{"compound": "Ta2WSi6", "space_group": "C222, No. 21", "method": "r2SCAN meta-GGA", "interband part of Im ε(ω) at a photon energy of 0.5 eV": 41, "interband part of Im ε(ω) at a photon energy of 0.75 eV": 28, "interband part of Im ε(ω) at a photon energy of 1 eV": 14, "interband part of Im ε(ω) at a photon energy of 1.25 eV": 9.0, "interband part of Im ε(ω) at a photon energy of 1.5 eV": 12, "interband part of Im ε(ω) at a photon energy of 2 eV": 19}